beta-Ga2O3 (C2/m), vacancy of Ga, charge 0, spin 1/2, on the Ga site with 4 O at a mean 1.84 Å, about C1 symmetry, nucleus: Ga with 6 O at 1.92 to 2.20 Å, 2.2 Å from the atom with the most spin by r2SCAN on HSE06 geometries (remark: this charge is never the stable one) -> Voronoi spin population of the atom -0.002 electrons
amorphous In-Ga-Zn oxide (In:Ga:Zn = 2:1:1), O atom (bonded to 1 In, 2 Ga and 1 Zn; 2.48 Å from the defect) at interstitial H (charge -1; as H on metal; nearest metals Ga at 1.7 Å, Ga at 1.7 Å, Ga at 2.8 Å, Ga at 3.1 Å and Zn at 3.3 Å) by LAK on r2SCAN geometries (remark: such values missed their lab check; a learned potential made the glass; usually not the lowest form at this charge) -> ¹⁷O QCC (C_Q) 4.14 MHz
Hf2Si (I4/mcm), Si self-interstitial by r2SCAN + transition-state theory with r2SCAN vibrations (remark: this method missed its lab check on diffusion in compounds) -> log10 of the defect diffusion coefficient along the c axis in cm²/s at 300 °C -7.1
interstitial O in amorphous In-Zn oxide (In:Zn = 1:2), at a site where it rests at charge 0 as a peroxide ion, with O bonded to In at 2.18 Å, In at 2.23 Å, In at 2.32 Å, and O bonded to Zn at 2.02 Å, Zn at 2.05 Å, Zn at 2.27 Å by HSE (remark: a learned potential made the glass; not checked against measurements, and a related check on crystals missed; the RPA puts such levels lower in energy; one site in one model; includes a lasting rearrangement of the glass) -> charge-state transition level (0/2-) under the CBM 0.55 eV
fluorinated wurtzite ZnO (10-10) surface with an F coverage of 11.9 nm⁻², ligand transfer F* + AlCl(CH3)2 → Cl* + AlF(CH3)2, which hands Cl to a top Zn atom (originally bonded to 4 F and 1 O; already with 1 Cl in place of as many F), in-plane supercell area: 1.34 nm2 by RPBE//r2SCAN+rVV10 (remark: r2SCAN+rVV10 missed its lab check on barriers; a higher saddle may lie on the way; a lower path may exist; the surface is metastable, as it has a lower form) -> reaction barrier with respect to the adsorbed reactant 0.19 eV, energy of the transition state relative to the isolated reactants -0.30 eV, reverse activation barrier relative to the adsorbed products 0.51 eV, overall barrier including desorption (largest rise from any state to a later one) 0.30 eV
Si2N2O (Cmc21), Fe-for-Si substitution, charge +1, spin 3/2, about C1 symmetry, nucleus: Si with 1 O at 1.61 Å and 3 N at 1.71 to 1.76 Å, 3.14 Å from the atom with the most spin by HSE (remark: the ground state is unsure) -> Voronoi spin population of the atom 0.016 electrons, site-projected net spin of s character (PAW sphere) 0.003 electrons, p-projected spin magnetization within the atom's PAW sphere 0.008 electrons, Nd↑ − Nd↓ in the atom's PAW sphere 0.002 electrons
one Br atom filling a monovacancy 4.6 Å beneath the W(100) surface by r2SCAN+rVV10 on rescaled rev-vdW-DF2 geometries (remark: the same calculation in rev-vdW-DF2 missed its lab check on pure metals; run without spin, though it may be magnetic) -> substitutional formation energy E_f (μ_Br from gaseous HBr minus 1/2 H2, μ_W from bulk solid W) 5.95 eV
wurtzite-structure AlN with 25% of its cation sites occupied by Er, stress-free, Al36Er12N48 SQS supercell, one configuration, monodomain by GGA-PBEsol (remark: not checked against measurements) -> e33 2.04 C/m2, e31 -0.75 C/m2, e15 -0.37 C/m2, clamped-film piezoelectric coefficient e31,f -1.76 C/m2
(10-14) NiCl2, ligand transfer Cl* + CF3COOH → CF3COO* + HCl, which hands CF3COO to a top Ni atom (originally bonded to 5 Cl), in-plane supercell area: 1.44 nm2 by r2SCAN+rVV10 -> O-Ni separation at the saddle point (bond formed in the reaction) 2.01 angstrom, H-Cl separation at the saddle point (bond formed in the reaction) 1.32 angstrom, interatomic H-O distance in the activated complex (bond cleaved by the reaction) 1.82 angstrom, Cl–Ni distance at the saddle point, shorter of two bonds broken by the reaction 2.57 angstrom, Cl–Ni distance at the saddle point, longer of two bonds broken by the reaction 2.71 angstrom, lower bound on the imaginary frequency of the first-order saddle point 209 cm^-1
baddeleyite-type HfO2, Cr-for-Hf substitution by DD-RSH-CAM (remark: less sure for a partly filled d or f shell; a charge may not be stable; this method missed its lab check) -> charge-state transition level (+/0) referenced to the VBM 1.38 eV, charge-state transition level (+/0) under the CBM 5.41 eV, charge-state transition level (0/-) referenced to the VBM 1.43 eV, charge-state transition level (0/-) under the CBM 5.35 eV
amorphous In-Zn-O with In:Zn = 1:5, Zn atom (bonded to 4 O; 3.77 Å from the defect) at an O vacancy (charge +2; the missing O was bonded to 4 Zn; nearest metals Zn at 2.1 Å, Zn at 2.5 Å, Zn at 2.6 Å, Zn at 2.7 Å and Zn at 3.7 Å) by r²SCAN (remark: not checked against measurements; a learned potential made the glass; includes a lasting rearrangement of the glass; without the cell's charged background, about 0.2 eV higher per unit of positive charge; with the core hole its sign may differ) -> initial-state Zn 1s core-level binding energy shift relative to the Zn average in the defect-free film 1.18 eV, initial-state chemical shift of the Zn 1s XPS binding energy from the same atom's defect-free value 0.23 eV
a-HfO2/a-In3GaZn2O8 stack, O atom (bonded to 3 Hf at 2.08 to 2.17 Å; 0.8 Å into the amorphous HfO2 from the interface) in a stack by r2SCAN ΔSCF on HSE06 geometries (remark: atoms' shifts narrowly missed their lab check; one small model of the interface; includes this model's interface dipole) -> core-level shift (CLS) of O 1s from its mean binding energy at interior sites of the amorphous In3GaZn2O8 -0.04 eV